DFT results

- Mo2Ir3B5 [Imm2], neutral B vacancy (site 1 of 3), 50-atom cell: DFT-HSE06 DOS within ~0.4 eV of E_F 0.272 states/eV per atom
- SnS2 [I41/amd], Be substituting for Sn, 1 in 8: DFT-HSE06 (remark: doubtful: it includes the strain energy of another functional's geometry) substitution energy E_sub 2.04 eV
- orthorhombic Ag2CdSiS4 [Pmn2_1], Ga incorporated on the Cd sublattice, site fraction 1/4: DFT-r2SCAN a-axis lattice constant 7.764 Å, lattice parameter b 6.976 Å, c lattice constant 6.559 Å, ⟨d_NN⟩ (dopant site, 4-fold coordination) 2.508 Å, relative variation of the volume per atom -0.197 %
- Zr3V2C5 [C2/m], N substituting for C (next to 3 V and 3 Zr), 1 in 15: r²SCAN+D3(BJ) DOS within ~0.4 eV of E_F 0.359 states/eV per atom
- tetragonal CrCuAl [P4/nmm], (101) surface, t_film = 8.3 Å: DFT-PBEsol DOS within ~0.2 eV of E_F 0.607 states/eV per atom
- YPdNiIn [F-43m]: MACE-MPA-0 (machine-learned potential) longitudinal wave velocity of the polycrystalline aggregate 3.845 km/s, transverse sound velocity v_t of the polycrystalline aggregate 1.555 km/s, θ_D from the mean sound velocity 197.5 K
- tetragonal Ti2PdSi2 [P4/mbm]: DFT (LDA) heat of formation -0.87 eV per atom
- tetragonal Mg2In9Bi [P4/mmm], Cd incorporated on the Mg sublattice, site fraction 1/4: DFT-r2SCAN (remark: doubtful: the k-mesh, or the interpolation on it, may be too coarse) a-axis lattice constant 4.758 Å, c lattice constant 13.73 Å, ⟨d_NN⟩ (dopant site, 12-fold coordination) 3.300 Å
- delafossite CuAlO2 [R-3m], In substituting for Cu, 1 in 7: r²SCAN+D3(BJ)-ATM substitution energy E_sub 0.88 eV
- rhombohedral Zn2CrAl3O8 [R-3m], Co incorporated on the Cr sublattice, site fraction 1/4: DFT-PBEsol net μ_spin per cell 9 Bohr magnetons, maximum local spin moment 2.512 Bohr magnetons
- ZrCuGa [P-6m2], neutral Zr vacancy (site 1 of 2), 36-atom cell: DFT-PBEsol DOS within ~0.4 eV of E_F 0.584 states/eV per atom
- monoclinic SnSi11 [Pm], As incorporated on the Si sublattice (site 6 of 11), site fraction 1/22: DFT (LDA) calculated highest occupied to lowest unoccupied eigenvalue gap 0.000 eV
- Pt3Cu7 [P-1], neutral Cu vacancy (site 1 of 4), 30-atom cell, Pt-rich: MACE-MPA-0 (machine-learned potential) E_form 1.07 eV
- tetragonal LaNi4In6 [I-42m], (001) surface, t_film = 4.7 Å: DFT-PBEsol DOS within ~0.2 eV of E_F 0.572 states/eV per atom
- monoclinic ZrGa2Al3 [C2/c], (001) surface, t_film = 11.7 Å: PET-MAD-S 1.6 (machine-learned potential) surface energy γ 0.96 J m⁻²
- orthorhombic Au3Al2 [Pnma], (100) surface, t_film = 6.0 Å: HSEsol work function φ 4.48 eV